First-principles data

At the r2SCAN meta-GGA level, the complex formed by a B-for-Ga substitution and a Ca-for-Ga substitution in wurtzite gallium nitride (space group P63mc) (charge -1, Cs symmetry, local vibrational mode: the 7th highest of 8 found about its light atoms, in a phonon gap) (remark: its lab check passed, but had no case like this; the structure may be metastable in r2SCAN) shows a ¹¹B→¹⁰B isotope shift of the harmonic frequency for the defect's B atom of 4.6 1/cm.